Nb2N3 [P-4m2] by GGA-PBEsol => atomic volume 10.1 Å^3/atom